Simulation summary

formula  symmetry  case  expt.  method  remark  result
Pt2Se3Te  C2/m, No. 12  -  -  r2SCAN+rVV10  -  density of states within about 0.4 eV of the Fermi level 0.281 states/eV per atom
MnHfAs2O8  I-4m2  -  -  DD-RSH-CAM  not the ground state  computed widest gap near the Fermi level 6.057 eV; computed gap between filled and empty levels 6.057 eV; largest spin moment on one atom 4.584 μB
CoCuSn4  P4/mmm, No. 123  (101) surface, film thickness 7.2 Å  -  HSE12s  -  computed band gap 0.00 eV
Sn3PtS3Se5  P3m1, No. 156  Bi dopant on a Pt site (BiPt), substitution level 1/4  -  PET-OMat-S (machine-learned potential)  doubtful: it includes the strain energy of another functional's geometry  substitution energy 0.96 eV
MgHgZn2Se2S2  Cm, No. 8  -  -  PBEsol  -  hole mass (harmonic mean over directions) 0.383 m_e; shear modulus (Hill average) 20.90 GPa; Young's modulus (Hill average) 56.17 GPa; highest zone-centre vibration of the computed cell 351.2 cm⁻¹; energy of mixing from MgHgZn2Se4 and MgHgZn2S4 in the Cm structure -0.958 meV/atom; Poisson's ratio (Hill average) 0.344
CaInN  P4/nmm  -  -  r2SCAN  -  lattice constant a 3.653 Å; lattice constant c 8.208 Å
Sr2MgIn7  P-4m2, No. 115  neutral Sr-on-Mg antisite defect (SrMg), 40 atoms per supercell, pure elements as reference  -  MS-PBEl  doubtful: it includes the strain energy of another functional's geometry  formation energy 0.64 eV
Hf2Ta3Nb2C7  I4mm  -  -  r2SCAN  -  lattice constant a 3.193 Å; lattice constant c 31.60 Å
SiGe  C2/m, No. 12  (001) surface, H-terminated 20.1 Å slab  -  optB88-vdW  doubtful: the cell's symmetry or starting geometry may have kept it from a lower structure  ionization energy 4.78 eV
Ni6Zn2N  Fm-3m, No. 225  (111) surface, film thickness 8.3 Å  -  r2SCAN+rVV10  doubtful: it includes the strain energy of another functional's geometry  surface energy 2.21 J/m2
Hf2ZrCo2Si3  Cmcm, No. 63  neutral missing Si atom (VSi) (next to 2 Co, 4 Hf and 3 Zr), 48 atoms per supercell, pure elements as reference  -  SG4  doubtful: it includes the strain energy of another functional's geometry  formation energy 4.44 eV
Ba4Sn2SiGe9  Cm, No. 8  -  -  PET-MAD-S 1.6 (machine-learned potential)  -  shear modulus (Hill average) 22.37 GPa; Young's modulus (Hill average) 54.72 GPa; highest zone-centre vibration of the computed cell 283.8 cm⁻¹; energy of mixing from Ba4Sn3Ge9 and Ba4Si3Ge9 in the Cm structure -0.189 meV/atom; Poisson's ratio (Hill average) 0.223; longitudinal speed of sound in a polycrystal 3.297 km/s
inverse spinel NFO  Imma, No. 74  Ga dopant on a Ni site (GaNi), substitution level 1/4  -  PBEsol  doubtful  substitution energy -1.37 eV
In2Ga3P3S3  Pmm2, No. 25  -  -  PBEsol  -  hole mass (harmonic mean over directions) 0.781 m_e; shear modulus (Hill average) 24.52 GPa; Young's modulus (Hill average) 62.69 GPa; Poisson's ratio (Hill average) 0.279; longitudinal speed of sound in a polycrystal 4.380 km/s; transverse speed of sound in a polycrystal 2.426 km/s
BaMgH4  Cmcm  (110) surface, 11.8 Å film  -  HISS  -  ionization energy 4.15 eV
GeS2 (germanium(IV) sulfide)  P42/nmc, No. 137  vanadium dopant on a Ge site, substitution level 1/8  undoped GeS2 (phase not stated): band gap = 3.4 eV  HSE06+D3(BJ)  -  computed widest gap near the Fermi level 1.794 eV; computed gap between filled and empty levels 1.794 eV; net spin moment of the cell 1 μB; largest spin moment on one atom 1.010 μB